Calculated properties

crystal; case; method; remark; result
amorphous In-Ga oxide (In:Ga = 1:5); O atom (bonded to 1 In and 2 Ga at 1.91 to 2.14 Å), defect-free, quenched sample 8; LAK on r²SCAN geometries; "such values missed their lab check; a learned potential made the glass"; ¹⁷O quadrupolar coupling constant C_Q 5.55 MHz
amorphous In₂O₃; "O atom (bonded to 3 In; 3.36 Å from the defect) at interstitial H (charge +1; as a hydroxyl; nearest metals In at 2.4 Å, In at 2.7 Å, In at 2.8 Å, In at 2.9 Å and In at 3.7 Å)"; HSE06 on r²SCAN geometries; "such values missed their lab check; a learned potential made the glass"; ¹⁷O quadrupolar coupling constant C_Q 3.89 MHz
amorphous InGaO_x (In/Ga = 3/1); "O atom (bonded to 4 In; 3.66 Å from the defect) at an O vacancy holding two H (charge +2; as one H on metal and a hydroxyl; the missing O was bonded to 3 In and 1 Ga; nearest metals In at 2.1 Å, Ga at 2.2 Å, In at 2.2 Å, In at 2.5 Å and In at 3.4 Å)"; LAK on r²SCAN geometries; "such values missed their lab check; a learned potential made the glass"; ¹⁷O quadrupolar coupling constant C_Q -1.95 MHz
amorphous phase of In-Ga-Zn-O with 1:4:1 cation stoichiometry; O atom (bonded to 2 In, 1 Ga and 1 Zn at 1.87 to 2.34 Å), defect-free quenched configuration #6; r²SCAN with semicore states; "such values missed their lab check; a learned potential made the glass; the sign means little, as η is near 1"; ¹⁷O quadrupolar coupling constant C_Q 2.63 MHz
amorphous Ga2O3; "O atom (bonded to 4 Ga; 3.01 Å from the defect) at interstitial H (charge +1; as a hydroxyl; nearest metals Ga at 2.5 Å, Ga at 2.5 Å, Ga at 2.6 Å, Ga at 2.8 Å and Ga at 2.8 Å)"; HSE06 on r²SCAN geometries; "such values missed their lab check; a learned potential made the glass; the sign means little, as η is near 1"; ¹⁷O quadrupolar coupling constant C_Q -2.35 MHz
amorphous In-Ga-Zn oxide (In:Ga:Zn = 2:1:3); "O atom (bonded to 1 In and 3 Zn; 3.40 Å from the defect) at interstitial H (charge -1; as H on metal; nearest metals Zn at 1.7 Å, Ga at 1.8 Å, In at 2.6 Å, Ga at 3.0 Å and Zn at 3.0 Å)"; LAK on r²SCAN geometries; "such values missed their lab check; a learned potential made the glass; usually not the lowest form at this charge"; ¹⁷O quadrupolar coupling constant C_Q 2.01 MHz
amorphous In-Ga oxide (In:Ga = 1:1); "O atom (bonded to 3 In and 1 Ga; 3.59 Å from the defect) at an O vacancy (charge 0; the missing O was bonded to 2 In and 2 Ga; nearest metals In at 2.0 Å, Ga at 2.0 Å, Ga at 2.4 Å, In at 2.9 Å and In at 3.4 Å)"; r2SCAN meta-GGA; "such values missed their lab check; a learned potential made the glass"; "¹⁷O quadrupolar coupling constant C_Q -2.38 MHz; quadrupolar asymmetry 0.58"
amorphous phase of In-Ga-Zn-O with 10:1:1 cation stoichiometry; "O atom (bonded to 2 In and 1 Ga; 3.12 Å from the defect) at an O vacancy holding two H (charge +2; as one H on metal and a hydroxyl; the missing O was bonded to 3 In and 1 Ga; nearest metals Ga at 1.8 Å, In at 2.2 Å, In at 2.5 Å, In at 2.8 Å and In at 3.6 Å)"; LAK on r²SCAN geometries; "such values missed their lab check; a learned potential made the glass; includes a lasting rearrangement of the glass"; ¹⁷O quadrupolar coupling constant C_Q 4.33 MHz
amorphous phase of In-Ga-Zn-O with 3:2:1 cation stoichiometry; "O atom (bonded to 2 In and 1 Ga; 2.92 Å from the defect) at interstitial H (charge -1; as a hydroxyl; nearest metals Ga at 2.4 Å, Ga at 2.5 Å, In at 2.6 Å, In at 2.9 Å and Ga at 3.3 Å)"; HSE06 on r²SCAN geometries; "such values missed their lab check; a learned potential made the glass; metals trap two of the electrons, and in HSE06 such forms are almost never as stable as charge +1"; ¹⁷O quadrupolar coupling constant C_Q 5.95 MHz
amorphous GaZnO_x (Ga/Zn = 5/1); "O atom (bonded to 2 Ga and 2 Zn; 3.68 Å from the defect) at interstitial H (charge -1; as a hydroxyl; nearest metals Ga at 2.3 Å, Ga at 2.6 Å, Ga at 2.7 Å, Zn at 3.0 Å and Ga at 3.2 Å)"; LAK on r²SCAN geometries; "such values missed their lab check; a learned potential made the glass; metals trap two of the electrons; includes a lasting rearrangement of the glass"; ¹⁷O quadrupolar coupling constant C_Q -3.03 MHz
amorphous InZnO_x (In/Zn = 1/5); "O atom (bonded to 2 In and 2 Zn; 3.40 Å from the defect) at an O vacancy holding one H (charge -1; as H on metal; the missing O was bonded to 1 In and 3 Zn; nearest metals Zn at 1.6 Å, Zn at 1.9 Å, In at 2.1 Å, Zn at 2.5 Å and Zn at 3.1 Å)"; LAK on r²SCAN geometries; "such values missed their lab check; a learned potential made the glass; it may ionize in a larger cell; metals trap two of the electrons, and in HSE06 such forms are almost never as stable as charge +1; the sign means little, as η is near 1"; ¹⁷O quadrupolar coupling constant C_Q -2.47 MHz
amorphous GaZnO_x (Ga/Zn = 1/1); O atom (bonded to 1 Ga and 3 Zn at 1.88 to 2.11 Å) (the lower in coupling of 2 such), defect-free quenched configuration #4; r²SCAN with semicore states; "such values missed their lab check; a learned potential made the glass"; ¹⁷O quadrupolar coupling constant C_Q -2.55 MHz
amorphous phase of In-Ga-Zn-O with 2:3:1 cation stoichiometry; "O atom (bonded to 2 In and 1 Ga; 3.17 Å from the defect) at an O vacancy holding two H (charge +2; as one H on metal and a hydroxyl; the missing O was bonded to 1 In and 2 Ga; nearest metals Ga at 1.9 Å, In at 1.9 Å, Ga at 3.1 Å, Ga at 3.2 Å and Ga at 3.6 Å)"; r2SCAN meta-GGA; "such values missed their lab check; a learned potential made the glass; includes a lasting rearrangement of the glass"; "¹⁷O quadrupolar coupling constant C_Q 5.42 MHz; quadrupolar asymmetry 0.15"
amorphous phase of In-Ga-Zn-O with 2:1:1 cation stoichiometry; "O atom (bonded to 1 In, 2 Ga and 1 Zn; 2.91 Å from the defect) at interstitial H (charge -1; as H on metal; nearest metals In at 1.8 Å, In at 1.9 Å, Zn at 2.7 Å, Zn at 3.0 Å and In at 3.2 Å)"; r2SCAN meta-GGA; "such values missed their lab check; a learned potential made the glass; usually not the lowest form at this charge"; "¹⁷O quadrupolar coupling constant C_Q -1.16 MHz; quadrupolar asymmetry 0.58"
amorphous InZnO_x (In/Zn = 1/2); "O atom (bonded to 2 In and 2 Zn; 3.64 Å from the defect) at an O vacancy (charge +2; the missing O was bonded to 2 In and 2 Zn; nearest metals In at 2.2 Å, Zn at 2.2 Å, In at 2.3 Å, Zn at 2.8 Å and Zn at 3.4 Å)"; r2SCAN meta-GGA; "such values missed their lab check; a learned potential made the glass"; "¹⁷O quadrupolar coupling constant C_Q 2.18 MHz; quadrupolar asymmetry 0.70"
amorphous In-Ga-Zn oxide (In:Ga:Zn = 4:1:1); O atom (bonded to 1 In, 2 Ga and 1 Zn at 1.86 to 2.15 Å), defect-free, quenched sample 6; LAK on r²SCAN geometries; "such values missed their lab check; a learned potential made the glass"; ¹⁷O quadrupolar coupling constant C_Q -1.84 MHz